Computed values

When an Al substitutional on Hf (AlHf) in tetragonal ordered Hf0.25Zr0.75O2 [I-42m, no. 121] is calculated with r²SCAN with HSE06 band edges, the emission linewidth at room temperature for electron capture by the 0 charge state is 0.81 eV. When the (110) face of monoclinic Bi2Si2O7 [C2/m, no. 12] (O termination above O and Bi, from the bulk band edges) is calculated with HSE06 hybrid DFT, the VBM depth below vacuum is 7.0 eV. When a La substitutional on Bi (LaBi) in monoclinic Bi2P4O13 [C2/c, no. 15] is calculated with r²SCAN with HSE06 band edges (remark: further charges may be stable), the (+/0) thermodynamic transition level above the valence band edge is 1.08 eV and the (+/0) thermodynamic transition level below the conduction band edge is 5.25 eV. When the (100) face of orthorhombic BeZnSe2 [Pmc21, no. 26] (BeSe termination above ZnSe and, on the other side, ZnSe termination above BeSe) is calculated with r2SCAN meta-GGA, the average surface energy of the two slab faces is 0.40 J/m^2 and the azimuthally averaged mean surface stress (tensile > 0) is 0.3 N/m. We ran HSE06 hybrid DFT on Ge on Ga's site next to N on O's site in beta-Ga2O3 [C2/m] (remark: Ge_Ga–N_O(+5) is lower with its parts further apart; Ge_Ga–N_O(+5) may not be converged) and found that its metastable (5+/4+) thermodynamic transition level above the valence band edge is 0.95 eV and its metastable (5+/4+) thermodynamic transition level below the conduction band edge is 3.23 eV. We ran r2SCAN meta-GGA on a self-trapped electron in K2LiAlP2 [Ibam] (remark: no self-trapped carrier was found) and found that its trapping energy is 0.00 eV. When a vacant Hf site (VHf) in monoclinic HfCu2Se3 [C2/m, no. 12] is calculated with HSE06 hybrid DFT, the (0/−) thermodynamic transition level above the valence band edge is 0.33 eV and the (0/−) thermodynamic transition level below the conduction band edge is 0.94 eV. We ran r2SCAN meta-GGA on interstitial In diffusion in hexagonal La2O3 (q = +3) (remark: The lowest form's or the saddle's largest moves, in the smaller cell and then in HSE06, add up to over 0.8 Å, so HSE06's value is less sure; At the saddle that sets its barrier, HSE06 distorts the whole of the smaller supercell about twice as far as r2SCAN does) and found that its energy barrier for migration within the (0 0 1) plane is 1.45 eV and its upper bound for the barrier height of long-range 3-D migration is 2.76 eV.